First-principles data

According to r²SCAN, Na2Ir3Pt3B4 [P6/mmm] has a bulk modulus of 210 GPa.

According to r2SCAN+rVV10, TlSbTe2 [P-1] has a bulk modulus of 22 GPa.

According to GGA-PBE, LiYGe [P-62m] has a bulk modulus of 60 GPa.

According to r²SCAN, CsNbO3 [P4mm] has a bulk modulus of 71 GPa.